First-principles data

Calculations on ordered CdSe0.2Te0.8 (space group I-4, No. 82) with Stillinger-Weber (force field) yield a Voigt–Reuss–Hill shear modulus of 21.65 GPa, a Young's modulus E in the Hill approximation of 55.91 GPa, a stiffness matrix element C11 of 70.32 GPa, a stiffness matrix element C12 of 30.17 GPa, a stiffness matrix element C13 of 33.25 GPa and a stiffness matrix element C33 of 67.42 GPa.
With optB88-vdW, we obtain for PbZn3S4 (space group P-43m, No. 215) an average volume per atom of 23.9 Å³ per atom.
With r²SCAN+SOC, we obtain for B2 NiMn (space group Pm-3m) (+4.5% uniaxial strain along [001], other dimensions held) a N(E) within ~0.2 eV of E_F of 0.438 states/eV per atom, a maximum local spin moment of 3.884 μ_B and a magnitude of the largest atomic orbital magnetic moment of 0.049 μ_B.
With MACE-MPA-0 (machine-learned potential), we obtain for K2PdH6 (space group Fm-3m, No. 225) (remark: without LO-TO splitting) a highest optical phonon frequency at Γ of 1951 1/cm.
With HSE, we obtain for Rb2AuAgSe2 (space group C2/m, No. 12) a calculated VBM–CBM gap of 2.41 eV.
With OFR2, we obtain for MoO2I2 (space group C2/c) a N(E) within ~0.2 eV of E_F of 0.153 states/eV per atom.
Calculations on PbGe3C2 (space group P3m1) (at 5 GPa) with r²SCAN+SOC (remark: doubtful) yield a N(E) within ~0.2 eV of E_F of 0.106 states/eV per atom.
With r²SCAN+rVV10, we obtain for Mg6Zn2N (space group Fm-3m, No. 225) a ΔH_f of -0.25 eV/atom.
With r²SCAN, we obtain for YMoN3 (space group Cmcm, No. 63) a lowest optical phonon frequency at Γ (imaginary shown as negative) of 94.29 1/cm, a mean phonon thermal conductivity κ_ph at a temperature of 300 K of 14.74 W/m·K and a directionally averaged lattice thermal conductivity at 300 K without isotope scattering of 14.98 W/m·K.
Calculations on Sr2MgAg (space group R3m, No. 160) with DFT-LDA yield a N(E) within ~0.2 eV of E_F of 0.737 states/eV per atom and an avg. Fermi velocity v_F of 4.595 10⁵ m/s.
Calculations on TiZrTaSe6 (space group P3m1, No. 156) (+0.75% equibiaxial strain in (0001)) with r²SCAN+rVV10 yield a N(E) within ~0.2 eV of E_F of 0.369 states/eV per atom, a strain-induced change in total energy of 1.130 meV per atom and a direction-averaged in-plane stress σ_ip (positive for tension) of 1.053 GPa.
Calculations on La2GdPb9 (space group P-3m1) with SevenNet-l3i5 (machine-learned potential) yield an average volume per atom of 30.4 Å³ per atom.
Calculations on ordered Ga0.5Al0.5P (space group P-4m2, No. 115) (pressure: 3 GPa) with r²SCAN yield a lowest optical phonon frequency at Γ (imaginary shown as negative) of 124.5 1/cm, a mean phonon thermal conductivity κ_ph at a temperature of 300 K of 60.42 W/m·K, a κ_L (⊥ c, 300 K) of 64.56 W/m·K, a κ_L along the c axis at 300 K of 52.16 W/m·K and a directionally averaged lattice thermal conductivity at 300 K without isotope scattering of 62.12 W/m·K.
With MACE-MPA-0 (machine-learned potential), we obtain for IrNi (space group Pm-3m) an average volume per atom of 12.8 Å³ per atom.
With MACE-MPA-0 (machine-learned potential), we obtain for CuAlSn2O6 (space group R3, No. 146) an average volume per atom of 11.3 Å³ per atom.
With GGA-PBEsol, we obtain for MgCdHg2Te4 (space group Pm, No. 6) a Voigt–Reuss–Hill shear modulus of 12.77 GPa, a Young's modulus E in the Hill approximation of 34.61 GPa, a ν_H of 0.355, a polycrystalline longitudinal sound velocity of 2.986 km/s and a speed of sound (shear waves, polycrystal) of 1.416 km/s.